Simulation summary

We ran r²SCAN shifted to the HSE06 gap on La₃Si₂O₇Cl₃ (space group P2₁, #4) and found that its threshold energy for direct absorption of 1 per micrometer is 6.73 eV, its calculated excess of the optical onset over the energy gap is 0.24 eV, its threshold energy for direct absorption of 10 per micrometer is 6.92 eV, its α_direct at λ = 589 nm is 0.00 per μm and its maximum theoretical PV efficiency for a 0.5-micrometer-thick absorber (direct absorption only) is 0.0 %. When calcium silicon nitride (CaSiN₂) (space group I4̄2d, #122) is calculated with r²SCAN shifted to the HSE06 gap, the threshold energy for direct absorption of 1 per micrometer is 5.58 eV, the calculated excess of the optical onset over the energy gap is 0.18 eV, the threshold energy for direct absorption of 10 per micrometer is 5.69 eV, the α_direct at λ = 589 nm is 0.00 per μm and the maximum theoretical PV efficiency for a 0.5-micrometer-thick absorber (direct absorption only) is 0.0 %. When TlNpBr₄ (space group C2/c, #15) is calculated with r²SCAN+rVV10 shifted to the HSE06 gap, the threshold energy for direct absorption of 1 per micrometer is 2.95 eV, the calculated excess of the optical onset over the energy gap is 0.00 eV, the threshold energy for direct absorption of 10 per micrometer is 4.47 eV, the α_direct at λ = 589 nm is 0.00 per μm and the maximum theoretical PV efficiency for a 0.5-micrometer-thick absorber (direct absorption only) is 5.0 %. We ran r²SCAN shifted to the HSE06 gap on Fr₅TlF₆ (space group C2/m, #12) and found that its threshold energy for direct absorption of 1 per micrometer is 5.99 eV, its calculated excess of the optical onset over the energy gap is 0.04 eV, its threshold energy for direct absorption of 10 per micrometer is 6.05 eV, its α_direct at λ = 589 nm is 0.00 per μm and its maximum theoretical PV efficiency for a 0.5-micrometer-thick absorber (direct absorption only) is 0.0 %. We ran r²SCAN shifted to the HSE06 gap on CuHg(SeO₃)₂ (space group P2₁/c, #14) and found that its threshold energy for direct absorption of 1 per micrometer is 3.92 eV, its calculated excess of the optical onset over the energy gap is 0.06 eV, its threshold energy for direct absorption of 10 per micrometer is 4.18 eV, its α_direct at λ = 589 nm is 0.00 per μm and its maximum theoretical PV efficiency for a 0.5-micrometer-thick absorber (direct absorption only) is 0.1 %. We ran r²SCAN+rVV10 shifted to the HSE06 gap on Bi₂HgO₄ (space group C2/m, #12) and found that its threshold energy for direct absorption of 1 per micrometer is 3.41 eV, its calculated excess of the optical onset over the energy gap is 0.36 eV, its threshold energy for direct absorption of 10 per micrometer is 3.66 eV, its α_direct at λ = 589 nm is 0.00 per μm and its maximum theoretical PV efficiency for a 0.5-micrometer-thick absorber (direct absorption only) is 1.5 %. When C₁₂H₈CuN₄O₂ (space group P1̄, #2) is calculated with r²SCAN+rVV10 shifted to the HSE06 gap, the threshold energy for direct absorption of 1 per micrometer is 3.35 eV, the calculated excess of the optical onset over the energy gap is 0.05 eV, the threshold energy for direct absorption of 10 per micrometer is 4.08 eV, the α_direct at λ = 589 nm is 0.00 per μm and the maximum theoretical PV efficiency for a 0.5-micrometer-thick absorber (direct absorption only) is 1.1 %. We ran r²SCAN+rVV10 shifted to the HSE06 gap on CsRbAu₂Se₂ (space group Amm2, #38) and found that its threshold energy for direct absorption of 1 per micrometer is 3.13 eV, its calculated excess of the optical onset over the energy gap is 0.56 eV, its threshold energy for direct absorption of 10 per micrometer is 3.62 eV, its α_direct at λ = 589 nm is 0.00 per μm and its maximum theoretical PV efficiency for a 0.5-micrometer-thick absorber (direct absorption only) is 3.1 %. When Hf₂ON₂ (space group P1, #1) is calculated with r²SCAN shifted to the HSE06 gap, the threshold energy for direct absorption of 1 per micrometer is 3.69 eV, the calculated excess of the optical onset over the energy gap is 0.53 eV, the threshold energy for direct absorption of 10 per micrometer is 4.21 eV, the α_direct at λ = 589 nm is 0.00 per μm and the maximum theoretical PV efficiency for a 0.5-micrometer-thick absorber (direct absorption only) is 1.1 %. We ran r²SCAN shifted to the HSE06 gap+SOC on SrPbHf₂O₆ (space group Imm2, #44) and found that its threshold energy for direct absorption of 1 per micrometer is 4.36 eV, its calculated excess of the optical onset over the energy gap is 0.16 eV, its threshold energy for direct absorption of 10 per micrometer is 4.48 eV, its α_direct at λ = 589 nm is 0.00 per μm and its maximum theoretical PV efficiency for a 0.5-micrometer-thick absorber (direct absorption only) is 0.0 %. When NaCaCl3 (space group R-3) is calculated with r²SCAN+rVV10 shifted to the HSE06 gap, the threshold energy for direct absorption of 1 per micrometer is 7.06 eV, the calculated excess of the optical onset over the energy gap is 0.08 eV, the threshold energy for direct absorption of 10 per micrometer is 7.50 eV, the α_direct at λ = 589 nm is 0.00 per μm and the maximum theoretical PV efficiency for a 0.5-micrometer-thick absorber (direct absorption only) is 0.0 %. When K2ThSeS2 (space group C2/m) is calculated with r²SCAN+rVV10 shifted to the HSE06 gap, the threshold energy for direct absorption of 1 per micrometer is 3.81 eV, the calculated excess of the optical onset over the energy gap is 0.15 eV, the threshold energy for direct absorption of 10 per micrometer is 4.08 eV, the α_direct at λ = 589 nm is 0.00 per μm and the maximum theoretical PV efficiency for a 0.5-micrometer-thick absorber (direct absorption only) is 0.3 %. We ran r²SCAN shifted to the HSE06 gap on YBi₂ScO₆ (space group R3, #146) and found that its threshold energy for direct absorption of 1 per micrometer is 4.39 eV, its calculated excess of the optical onset over the energy gap is 0.14 eV, its threshold energy for direct absorption of 10 per micrometer is 4.46 eV, its α_direct at λ = 589 nm is 0.00 per μm and its maximum theoretical PV efficiency for a 0.5-micrometer-thick absorber (direct absorption only) is 0.0 %. When C₃H₆K₂N₁₀O₄ (space group P1̄, #2) is calculated with r²SCAN+rVV10 shifted to the HSE06 gap, the threshold energy for direct absorption of 1 per micrometer is 4.21 eV, the calculated excess of the optical onset over the energy gap is 0.14 eV, the threshold energy for direct absorption of 10 per micrometer is 4.67 eV, the α_direct at λ = 589 nm is 0.00 per μm and the maximum theoretical PV efficiency for a 0.5-micrometer-thick absorber (direct absorption only) is 0.0 %. We ran r²SCAN shifted to the HSE06 gap on Zn2NF (space group Pna21) and found that its threshold energy for direct absorption of 1 per micrometer is 3.41 eV, its calculated excess of the optical onset over the energy gap is 0.26 eV, its threshold energy for direct absorption of 10 per micrometer is 4.55 eV, its α_direct at λ = 589 nm is 0.00 per μm and its maximum theoretical PV efficiency for a 0.5-micrometer-thick absorber (direct absorption only) is 1.6 %. We ran r²SCAN+rVV10 shifted to the HSE06 gap on C₂₀H₂₀N₄O₁₈Tb₂ (space group P1̄, #2) (remark: 4f levels left out) and found that its threshold energy for direct absorption of 1 per micrometer is 4.12 eV, its calculated excess of the optical onset over the energy gap is 0.02 eV, its threshold energy for direct absorption of 10 per micrometer is 4.74 eV, its α_direct at λ = 589 nm is 0.00 per μm and its maximum theoretical PV efficiency for a 0.5-micrometer-thick absorber (direct absorption only) is 0.0 %. When Na₃Sm₂YS₆ (space group C2/m, #12) is calculated with r²SCAN shifted to the HSE06 gap (remark: 4f levels left out), the threshold energy for direct absorption of 1 per micrometer is 3.88 eV, the calculated excess of the optical onset over the energy gap is 0.72 eV, the threshold energy for direct absorption of 10 per micrometer is 3.94 eV, the α_direct at λ = 589 nm is 0.00 per μm and the maximum theoretical PV efficiency for a 0.5-micrometer-thick absorber (direct absorption only) is 0.2 %. We ran r²SCAN shifted to the HSE06 gap on PbSbO₂Br (space group Cmcm, #63) and found that its threshold energy for direct absorption of 1 per micrometer is 2.99 eV, its calculated excess of the optical onset over the energy gap is 0.16 eV, its threshold energy for direct absorption of 10 per micrometer is 4.28 eV, its α_direct at λ = 589 nm is 0.00 per μm and its maximum theoretical PV efficiency for a 0.5-micrometer-thick absorber (direct absorption only) is 4.6 %. We ran r²SCAN shifted to the HSE06 gap on KEuO2 (space group P63/mmc) and found that its threshold energy for direct absorption of 1 per micrometer is 3.84 eV, its calculated excess of the optical onset over the energy gap is 0.56 eV, its threshold energy for direct absorption of 10 per micrometer is 3.92 eV, its α_direct at λ = 589 nm is 0.00 per μm and its maximum theoretical PV efficiency for a 0.5-micrometer-thick absorber (direct absorption only) is 0.3 %. When C₂₂H₂₂Cl₂CuN₂O₈S₂ (space group P1̄, #2) is calculated with r²SCAN+rVV10 shifted to the HSE06 gap, the threshold energy for direct absorption of 1 per micrometer is 3.73 eV, the calculated excess of the optical onset over the energy gap is 0.71 eV, the threshold energy for direct absorption of 10 per micrometer is 4.18 eV, the α_direct at λ = 589 nm is 0.00 per μm and the maximum theoretical PV efficiency for a 0.5-micrometer-thick absorber (direct absorption only) is 0.3 %. We ran r²SCAN shifted to the HSE06 gap on GeAs2O4 (space group P21/c) and found that its threshold energy for direct absorption of 1 per micrometer is 4.25 eV, its calculated excess of the optical onset over the energy gap is 0.27 eV, its threshold energy for direct absorption of 10 per micrometer is 4.63 eV, its α_direct at λ = 589 nm is 0.00 per μm and its maximum theoretical PV efficiency for a 0.5-micrometer-thick absorber (direct absorption only) is 0.0 %. When ZrTi2O6 (space group P1) is calculated with r²SCAN shifted to the HSE06 gap, the threshold energy for direct absorption of 1 per micrometer is 4.47 eV, the calculated excess of the optical onset over the energy gap is 0.09 eV, the threshold energy for direct absorption of 10 per micrometer is 4.75 eV, the α_direct at λ = 589 nm is 0.00 per μm and the maximum theoretical PV efficiency for a 0.5-micrometer-thick absorber (direct absorption only) is 0.0 %. When LiSb₄F₁₃ (space group I4̄, #82) is calculated with r²SCAN shifted to the HSE06 gap, the threshold energy for direct absorption of 1 per micrometer is 6.23 eV, the calculated excess of the optical onset over the energy gap is 0.16 eV, the threshold energy for direct absorption of 10 per micrometer is 6.44 eV, the α_direct at λ = 589 nm is 0.00 per μm and the maximum theoretical PV efficiency for a 0.5-micrometer-thick absorber (direct absorption only) is 0.0 %. We ran r²SCAN+U shifted to the HSE06 gap on Na₂V(SO₄)F₃ (space group P1̄, #2) and found that its threshold energy for direct absorption of 1 per micrometer is 4.72 eV, its calculated excess of the optical onset over the energy gap is 1.23 eV, its threshold energy for direct absorption of 10 per micrometer is 5.67 eV, its α_direct at λ = 589 nm is 0.00 per μm and its maximum theoretical PV efficiency for a 0.5-micrometer-thick absorber (direct absorption only) is 0.1 %. We ran r²SCAN shifted to the HSE06 gap on Aurivillius-phase BBN and found that its threshold energy for direct absorption of 1 per micrometer is 4.14 eV, its calculated excess of the optical onset over the energy gap is 1.31 eV, its threshold energy for direct absorption of 10 per micrometer is 4.27 eV, its α_direct at λ = 589 nm is 0.00 per μm and its maximum theoretical PV efficiency for a 0.5-micrometer-thick absorber (direct absorption only) is 0.3 %. When C₁₀H₄Ba₂O₉ (space group C2/c, #15) is calculated with r²SCAN+rVV10 shifted to the HSE06 gap, the threshold energy for direct absorption of 1 per micrometer is 3.77 eV, the calculated excess of the optical onset over the energy gap is 0.02 eV, the threshold energy for direct absorption of 10 per micrometer is 4.02 eV, the α_direct at λ = 589 nm is 0.00 per μm and the maximum theoretical PV efficiency for a 0.5-micrometer-thick absorber (direct absorption only) is 0.3 %. We ran r²SCAN+rVV10 shifted to the HSE06 gap on RbBrCl₆ (space group C2/m, #12) and found that its threshold energy for direct absorption of 1 per micrometer is 3.18 eV, its calculated excess of the optical onset over the energy gap is 0.01 eV, its threshold energy for direct absorption of 10 per micrometer is 3.27 eV, its α_direct at λ = 589 nm is 0.00 per μm and its maximum theoretical PV efficiency for a 0.5-micrometer-thick absorber (direct absorption only) is 2.9 %. When Ag₂ZnF₆ (space group P2₁/c, #14) is calculated with r²SCAN shifted to the HSE06 gap, the threshold energy for direct absorption of 1 per micrometer is 2.84 eV, the calculated excess of the optical onset over the energy gap is 0.01 eV, the threshold energy for direct absorption of 10 per micrometer is 2.87 eV, the α_direct at λ = 589 nm is 0.00 per μm and the maximum theoretical PV efficiency for a 0.5-micrometer-thick absorber (direct absorption only) is 6.5 %. We ran r²SCAN+rVV10 shifted to the HSE06 gap on Sn(SO4)2 (space group C2/m) and found that its threshold energy for direct absorption of 1 per micrometer is 5.38 eV, its calculated excess of the optical onset over the energy gap is 0.43 eV, its threshold energy for direct absorption of 10 per micrometer is 6.02 eV, its α_direct at λ = 589 nm is 0.00 per μm and its maximum theoretical PV efficiency for a 0.5-micrometer-thick absorber (direct absorption only) is 0.0 %. When Rb₂Ag₂CaBr₆ (space group C2/m, #12) is calculated with r²SCAN+rVV10 shifted to the HSE06 gap, the threshold energy for direct absorption of 1 per micrometer is 4.02 eV, the calculated excess of the optical onset over the energy gap is 0.27 eV, the threshold energy for direct absorption of 10 per micrometer is 4.73 eV, the α_direct at λ = 589 nm is 0.00 per μm and the maximum theoretical PV efficiency for a 0.5-micrometer-thick absorber (direct absorption only) is 0.0 %. We ran r²SCAN+rVV10 shifted to the HSE06 gap on In2Sn3F8 (space group C2/c) and found that its threshold energy for direct absorption of 1 per micrometer is 3.54 eV, its calculated excess of the optical onset over the energy gap is 0.12 eV, its threshold energy for direct absorption of 10 per micrometer is 3.95 eV, its α_direct at λ = 589 nm is 0.00 per μm and its maximum theoretical PV efficiency for a 0.5-micrometer-thick absorber (direct absorption only) is 1.0 %. When CsAgS (space group Cmcm, #63) is calculated with r²SCAN+rVV10 shifted to the HSE06 gap, the threshold energy for direct absorption of 1 per micrometer is 3.53 eV, the calculated excess of the optical onset over the energy gap is 0.58 eV, the threshold energy for direct absorption of 10 per micrometer is 3.88 eV, the α_direct at λ = 589 nm is 0.00 per μm and the maximum theoretical PV efficiency for a 0.5-micrometer-thick absorber (direct absorption only) is 1.1 %.